Computed values

[PBEsol on rescaled r²SCAN geometries] moly disilicide [I4/mmm], unsupported nanowire of diameter 0.82 nm with its axis along [110], made, 18-atom Mo6Si12 repeat unit, axial transport at 300 K (remark: not checked against measurements; functionals differ widely on its moments; its moments gain little, and may vanish with more k-points): G_ball = 5.91 G₀, ballistic electrical conductance divided by cross-section area = 0.866 ×10¹⁵ S/m², area-normalized ballistic conductance relative to bulk = 7.12, fraction of bulk conductivity at the same constant scattering time = 4.94
[PBEsol on rescaled r²SCAN geometries] NiAl [Pm-3m], free-standing 1.29 nm diameter [100] nanowire, 32 atoms per repeat, as Al16Ni16, 300 K, current along the wire (remark: not checked against measurements): conductance in the ballistic limit (Fermi energy shifted by -0.2 eV) = 16.9 G₀, conductance in the ballistic limit (Fermi energy shifted by -0.1 eV) = 16.6 G₀, conductance in the ballistic limit (Fermi energy shifted by +0.1 eV) = 13.7 G₀, conductance in the ballistic limit (Fermi energy shifted by +0.2 eV) = 13.3 G₀
[r2SCAN meta-GGA] metallic silver [Fm-3m], unsupported nanowire of diameter 0.57 nm with its axis along [100], made, 6 atoms/cell, 300 K, I ∥ wire axis (remark: not checked against measurements; very sensitive to the Fermi level): conductance in the ballistic limit (Fermi energy shifted by -0.2 eV) = 1.36 G₀, conductance in the ballistic limit (Fermi energy shifted by -0.1 eV) = 1.09 G₀, conductance in the ballistic limit (Fermi energy shifted by +0.1 eV) = 2.98 G₀, conductance in the ballistic limit (Fermi energy shifted by +0.2 eV) = 3.00 G₀
[r2SCAN meta-GGA] AlIr [Pm-3m], unsupported nanowire of diameter 1.53 nm with its axis along [110], made, 58-atom Al29Ir29 repeat unit, axial transport at 300 K (remark: not checked against measurements; magnetic here, unlike the bulk, perhaps spuriously; functionals differ widely on its moments; its moments gain little, and may vanish with more k-points; the k-mesh may miscount a channel): conductance in the ballistic limit (Fermi energy shifted by -0.2 eV) = 9.18 G₀, conductance in the ballistic limit (Fermi energy shifted by -0.1 eV) = 10.4 G₀, conductance in the ballistic limit (Fermi energy shifted by +0.1 eV) = 8.65 G₀, conductance in the ballistic limit (Fermi energy shifted by +0.2 eV) = 7.58 G₀
[r2SCAN meta-GGA] osmium [P63/mmc], unsupported nanowire of diameter 1.24 nm with its axis along [0001], made, 37 atoms/cell, 300 K, I ∥ wire axis (remark: not checked against measurements; magnetic here, unlike the bulk, perhaps spuriously; functionals differ widely on its moments; the k-mesh may miscount a channel): G_ball = 10.4 G₀, ballistic electrical conductance divided by cross-section area = 0.671 ×10¹⁵ S/m², area-normalized ballistic conductance relative to bulk = 0.467, fraction of bulk conductivity at the same constant scattering time = 0.140, percentage of ballistic conductance carried by majority-spin electrons = 44 %
[r2SCAN meta-GGA] Nb [Im-3m], free-standing 1.52 nm diameter [100] nanowire, 33 atoms per repeat, 300 K, current along the wire (remark: not checked against measurements; magnetic here, unlike the bulk, perhaps spuriously; functionals differ widely on its moments; its moments gain little, and may vanish with more k-points; the k-mesh may miscount a channel): conductance in the ballistic limit (Fermi energy shifted by -0.2 eV) = 28.0 G₀, conductance in the ballistic limit (Fermi energy shifted by -0.1 eV) = 26.2 G₀, conductance in the ballistic limit (Fermi energy shifted by +0.1 eV) = 23.5 G₀, conductance in the ballistic limit (Fermi energy shifted by +0.2 eV) = 23.8 G₀
[r2SCAN meta-GGA] Al [Fm-3m], free-standing 2.1 nm diameter [111] nanowire, 151 atoms per repeat, 300 K, current along the wire (remark: not checked against measurements; the k-mesh may miscount a channel): conductance in the ballistic limit (Fermi energy shifted by -0.2 eV) = 27.3 G₀, conductance in the ballistic limit (Fermi energy shifted by -0.1 eV) = 30.1 G₀, conductance in the ballistic limit (Fermi energy shifted by +0.1 eV) = 30.9 G₀, conductance in the ballistic limit (Fermi energy shifted by +0.2 eV) = 29.6 G₀
[PBEsol on rescaled r²SCAN geometries] elemental rhodium [Fm-3m], unsupported nanowire of diameter 0.63 nm with its axis along [110], made, 6 atoms/cell, 300 K, I ∥ wire axis (remark: not checked against measurements; functionals differ widely on its moments): G_ball = 6.99 G₀, ballistic electrical conductance divided by cross-section area = 1.79 ×10¹⁵ S/m², area-normalized ballistic conductance relative to bulk = 0.768, fraction of bulk conductivity at the same constant scattering time = 0.333, ballistic conductance fraction max(G↑, G↓)/(G↑ + G↓) = 50 %